* SrNiAl4Si2 [P4/mmm, No. 123]: r²SCAN stiffness coefficient c11 176 GPa, stiffness coefficient c12 44.5 GPa, stiffness coefficient c13 54.7 GPa, stiffness coefficient c33 164 GPa, stiffness coefficient c44 67.2 GPa, stiffness coefficient c66 56.5 GPa
* Ti2CoIn [C2/m]: r²SCAN stiffness coefficient c11 154 GPa, stiffness coefficient c12 84.3 GPa, stiffness coefficient c13 73.7 GPa, stiffness coefficient c22 188 GPa, stiffness coefficient c23 64.7 GPa, stiffness coefficient c33 216 GPa